Simulation summary

When LiBiGe$_2$O$_6$ [P4/mmm] (at a pressure of 12 GPa) is calculated with PBE, the lowest optical phonon frequency at Γ (imaginary shown as negative) is -221.6 1/cm.

When beta-indium(II) selenide [P6$_3$/mmc] (-3% isotropic strain within the (0001) plane) is calculated with LDA, the lowest optical phonon frequency at Γ (imaginary shown as negative) is 16.90 1/cm.

When KLaTi$_2$O$_6$ [P4/mmm] (+3.6% shear deformation between [100] and [001]) is calculated with PBEsol, the lowest optical phonon frequency at Γ (imaginary shown as negative) is 40.18 1/cm, the ⟨ε$_∞$⟩ is 6.444 and the n$_{avg}$ (long-wavelength limit, mean over directions) is 2.539.

When AgIn [P4/mmm] (+1% isotropic strain within the (100) plane) is calculated with PBE, the lowest optical phonon frequency at Γ (imaginary shown as negative) is 71.00 1/cm.

We ran PBEsol on HfSnO$_4$ [Cmmm] and found that its lowest optical phonon frequency at Γ (imaginary shown as negative) is 119.2 1/cm.

When Y$_2$TaNbO$_8$ [C2] is calculated with MACE-MPA-0 (machine-learned potential), the lowest optical phonon frequency at Γ (imaginary shown as negative) is 110.8 1/cm.

We ran PET-MAD-S 1.6 (machine-learned potential) on Mg2CdZnS4 [I-42m] and found that its lowest optical phonon frequency at Γ (imaginary shown as negative) is 81.80 1/cm.

When hcp Sc [P63/mmc] (+0.75% biaxial strain in the (10-10) plane) is calculated with PBEsol, the lowest optical phonon frequency at Γ (imaginary shown as negative) is 134.0 1/cm.